| Crystal | Symmetry | System | Theory | Remark | Result |
|---|---|---|---|---|---|
| diiron boride (1 0 0) surface | I4/mcm, #140 | 5.0 Å thick layer | DFT (PBEsol) | - | density of states within about 0.2 eV of the Fermi level 0.975 states/eV per atom; spin polarisation near the Fermi level -38.25 %; largest spin moment on one atom 2.411 μB |
| AgMg₂Sr | Cmcm, #63 | - | DFT (PBEsol) | - | density of states within about 0.2 eV of the Fermi level 0.573 states/eV per atom; shear modulus (Hill average) 19.14 GPa; Young's modulus (Hill average) 48.56 GPa; Poisson's ratio (Hill average) 0.269; longitudinal speed of sound in a polycrystal 3.949 km/s; transverse speed of sound in a polycrystal 2.221 km/s |
| CeNiSb₂ (1 0 1) surface | P4/nmm, #129 | 11.8 Å thick layer | mTASK | - | density of states within about 0.2 eV of the Fermi level 1.168 states/eV per atom |
| SrTl | - | film, in (110) orientation,, roughly 8 Å in thickness, outermost Sr sites occupied by Mg | MS1 | doubtful | density of states within about 0.2 eV of the Fermi level 0.661 states/eV per atom |
| CaCu₃ (112̄0) surface | R3̄m, #166 | 8.2 Å thick layer | optB88-vdW | doubtful | density of states within about 0.2 eV of the Fermi level 0.463 states/eV per atom |
| Au8In | C2/m | (100) surface, 8.6 Å film | HSE12s | doubtful | density of states within about 0.2 eV of the Fermi level 0.271 states/eV per atom |
| Sn₂SrZn₂ (0 1 0) surface | P2₁/m, #11 | 9.0 Å thick layer | r2SCAN+SOC | - | density of states within about 0.2 eV of the Fermi level 0.304 states/eV per atom |
| RuV₄W | P4/mmm, #123 | - | DFT (PBEsol) | - | density of states within about 0.2 eV of the Fermi level 0.569 states/eV per atom; shear modulus (Hill average) 92.61 GPa; Young's modulus (Hill average) 247.0 GPa; elastic constant C11 416.4 GPa; elastic constant C12 166.8 GPa; elastic constant C13 160.6 GPa |
| Co₂Pd (101̄0) surface | P6̄2m, #189 | 15.5 Å thick layer | r2SCAN meta-GGA | - | density of states within about 0.2 eV of the Fermi level 0.720 states/eV per atom; spin polarisation near the Fermi level -65.86 %; largest spin moment on one atom 2.198 μB |
| Ru₂Si₂Yb (1 0 0) surface | I4/mmm, #139 | 4.1 Å thick layer | r2SCAN+rVV10 | doubtful | density of states within about 0.2 eV of the Fermi level 0.574 states/eV per atom |
| CeP₂Ru₂ (1 0 0) surface | I4/mmm, #139 | 6.0 Å thick layer | TASK | doubtful: the cell's symmetry or starting geometry may have kept it from a lower structure | density of states within about 0.2 eV of the Fermi level 1.250 states/eV per atom |
| C₂MoU (0 0 1) surface | Pnma, #62 | 16.5 Å thick layer | HISS | - | density of states within about 0.2 eV of the Fermi level 0.380 states/eV per atom |
| Mg3PdGa2Al3 | P-62m | (10-10) surface, 17.8 Å film | rev-vdW-DF2 | - | density of states within about 0.2 eV of the Fermi level 0.384 states/eV per atom |
| La4GaSb | C2/c | (100) surface, 12.3 Å film | DFT (PBEsol) | - | density of states within about 0.2 eV of the Fermi level 1.235 states/eV per atom |
| MoIr2 | Pnma | (100) surface, 4.8 Å film | HSE06 hybrid DFT | - | density of states within about 0.2 eV of the Fermi level 0.678 states/eV per atom |
| Pt₃Zn₂ | R3̄m, #166 | - | DFT-LDA | - | density of states within about 0.2 eV of the Fermi level 0.511 states/eV per atom |
| Ag₆Al (0001) surface | R3̄, #148 | 4.7 Å thick layer | r2SCAN+SOC | doubtful | density of states within about 0.2 eV of the Fermi level 0.307 states/eV per atom |
| PtZn3 | I4/mmm | - | r2SCAN+SOC | - | density of states within about 0.2 eV of the Fermi level 0.268 states/eV per atom |
| AuHfPt₂ (1 1 0) surface | P4/mmm, #123 | 4.9 Å thick layer | r2SCAN meta-GGA | doubtful | density of states within about 0.2 eV of the Fermi level 0.349 states/eV per atom |
| Ni₂SnY₂ (0 1 0) surface | Immm, #71 | 5.6 Å thick layer | r2SCAN+rVV10 | - | density of states within about 0.2 eV of the Fermi level 0.678 states/eV per atom |
| IrO₄Ru (1 1 0) surface | I4₁md, #109 | 8.9 Å thick layer | r2SCAN+rVV10 | - | density of states within about 0.2 eV of the Fermi level 0.722 states/eV per atom |
| NbSn (0 1 0) surface | Cmcm, #63 | 10.2 Å thick layer | r2SCAN+SOC | - | density of states within about 0.2 eV of the Fermi level 0.764 states/eV per atom |
| AlMg₂Zn₂ | - | film, in (100) orientation,, slab thickness of about 13 Å, indexed in the ordered cell, Mg atoms nearest the surface replaced with Pb | HSE06 hybrid DFT | doubtful | density of states within about 0.2 eV of the Fermi level 0.338 states/eV per atom |
| Cr₆Ge₆Sc (101̄1) surface | P6/mmm, #191 | 3.8 Å thick layer | DFT (PBEsol) | doubtful: the cells may be in different spin or electronic states, so their differences needn't come from the stated change | density of states within about 0.2 eV of the Fermi level 0.535 states/eV per atom |
| Fe₃NiPt₂ (1 0 0) surface | C2/m, #12 | 12.8 Å thick layer | HSE06 hybrid DFT | - | density of states within about 0.2 eV of the Fermi level 0.357 states/eV per atom; spin polarisation near the Fermi level -32.62 %; largest spin moment on one atom 3.506 μB |
| Au₂InPd (1 0 0) surface | I4̄m2, #119 | 6.2 Å thick layer | r2SCAN meta-GGA | doubtful | density of states within about 0.2 eV of the Fermi level 0.419 states/eV per atom |
| Nb8Co | I4/mmm | (100) surface, 9.6 Å film | HISS | - | density of states within about 0.2 eV of the Fermi level 0.605 states/eV per atom; spin polarisation near the Fermi level 4.08 %; largest spin moment on one atom 1.894 μB |
| Ti2Cu3Al | Cmmm | (010) surface, 6.3 Å film | r2SCAN meta-GGA | - | density of states within about 0.2 eV of the Fermi level 0.724 states/eV per atom; spin polarisation near the Fermi level 14.32 %; largest spin moment on one atom 0.593 μB |
| CSi₃ | P6̄m2, #187 | - | r2SCAN meta-GGA | doubtful | density of states within about 0.2 eV of the Fermi level 0.108 states/eV per atom |
| AlY₃ (1 1 1) surface | Pm3̄m, #221 | 10.9 Å thick layer | HSE12s | - | density of states within about 0.2 eV of the Fermi level 1.042 states/eV per atom |
| Sc6Ru5Sn | Immm | (001) surface, 13.5 Å film | HSE06 hybrid DFT | - | density of states within about 0.2 eV of the Fermi level 0.530 states/eV per atom |
| Ti3SiO | Cmcm | (110) surface, 9.0 Å film | DFT-LDA | - | density of states within about 0.2 eV of the Fermi level 0.769 states/eV per atom |